Computed values

According to DFT (PBE), BiGa [P63/mmc] (remark: doubtful) has a ΔE relative to the CsCl-type structure of 8.27 meV/atom.
At the LDA (VWN) level, FeNi [R-3m] (remark: doubtful: it includes the strain energy of another functional's geometry) shows a ΔE relative to the CsCl-type structure of -114.7 meV/atom.
At the DFT (PBE) level, RuNb [R-3m] (remark: doubtful: it includes the strain energy of another functional's geometry) shows a ΔE relative to the CsCl-type structure of 220.1 meV/atom.
At the MACE-MPA-0 (machine-learned potential) level, AgZn [P4/mmm] shows a ΔE relative to the CsCl-type structure of 0.00 meV/atom.